formula & case & functional & remark & ionization energy [eV] \\
\hline
ZnBi$_2$Te$_4$ & two-dimensional (2D) nanosheet, ε$_{biax}$ = +3.6% in plane & HSE06@PBE & - & 5.5 \\
LiSbSe$_2$ & two-dimensional (2D) nanosheet, ε$_{biax}$ = +2% in plane & LDA & - & 5.1 \\
Sn$_2$Ge$_2$SSe$_3$ & two-dimensional (2D) nanosheet, ε$_{biax}$ = +0.5% in plane & rev-vdW-DF2 & doubtful & 4.3 \\
V$_2$MoS$_6$ & two-dimensional (2D) nanosheet & PBEsol & - & 5.9 \\
GeS & sheet, on the lattice of GeSe & PBE & - & 5.2 \\
MoTe$_2$ & two-dimensional (2D) nanosheet & PBEsol & - & 4.1 \\
MgH$_2$O$_2$ & two-dimensional (2D) nanosheet & HSE06@PBE & - & 6.0 \\
Al$_5$Ga$_3$Te$_4$Se$_4$ & two-dimensional (2D) nanosheet & PBE & doubtful & 5.0 \\
GaTe & sheet, on the lattice of GaSe & r2SCAN & - & 4.7 \\
Hf$_2$SnS$_3$Se$_3$ & two-dimensional (2D) nanosheet, ε$_{biax}$ = +3% in plane & r2SCAN & - & 6.5 \\
WMoS$_2$Se$_2$ & two-dimensional (2D) nanosheet, ε$_{biax}$ = +1.6% in plane & PBE & - & 5.5 \\
MgPb$_2$O$_3$ & two-dimensional (2D) nanosheet & LDA & - & 4.9 \\
Sn$_3$S$_2$Se$_4$ & two-dimensional (2D) nanosheet, ε$_{biax}$ = -0.8% in plane & optB88-vdW & doubtful & 6.2 \\
NbOI$_2$ & two-dimensional (2D) nanosheet & PBEsol & - & 5.2 \\
PtSe2 & sheet, +4% uniaxial strain in its plane, at right angles to a shortest lattice vector, other dimensions held & LDA & - & 5.8 \\
ScSbSeTe$_2$ & two-dimensional (2D) nanosheet, ε$_{biax}$ = +2% in plane & LDA & doubtful & 5.3 \\
BiSbTe$_3$ & two-dimensional (2D) nanosheet, ε$_{biax}$ = +0.75% in plane & HSE06@PBE & - & 5.4 \\
Zn2NBr & sheet, -2% biaxial strain in its plane & PBE & doubtful & 4.0 \\
Sn$_2$S$_3$Se & two-dimensional (2D) nanosheet & rSCAN & doubtful & 6.6 \\
Mo2SeTe3 & sheet, +1% uniaxial strain in its plane, at right angles to a shortest lattice vector, other dimensions held & r2SCAN & doubtful & 4.9 \\
HfSnMoS6 & sheet & r2SCAN & - & 5.8 \\
WSe2 & sheet & rSCAN & - & 5.4 \\
ZrSnS$_4$ & two-dimensional (2D) nanosheet & LDA & - & 6.6 \\
BiSb$_3$S$_6$ & two-dimensional (2D) nanosheet & r²SCAN+rVV10 & doubtful & 6.2 \\
MoSeTe & two-dimensional (2D) nanosheet, uniaxial strain ε$_{yy}$ = -0.75%, y in-plane and ⊥ shortest lattice vector & revPBE & doubtful & 5.4 \\
Ga$_3$P$_2$N & two-dimensional (2D) nanosheet & r2SCAN & - & 5.1 \\
WTe$_2$ & two-dimensional (2D) nanosheet, ε$_{biax}$ = +2% in plane & PBEsol & - & 4.8 \\
NiPtO$_4$ & two-dimensional (2D) nanosheet & r2SCAN & - & 7.6 \\
WMoS$_4$ & two-dimensional (2D) nanosheet, ε$_{biax}$ = +4% in plane & r2SCAN & - & 5.8 \\
As4S3Se3 & sheet, on the lattice of Sb4S3Se3 & PBE & doubtful & 5.7 \\
WMoO$_6$ & two-dimensional (2D) nanosheet, uniaxial strain of +2% in the sheet plane, transverse to the shortest primitive vector, no Poisson relaxation & PBE & doubtful & 8.9 \\
SnS$_2$ & two-dimensional (2D) nanosheet & PBEsol & - & 6.7 \\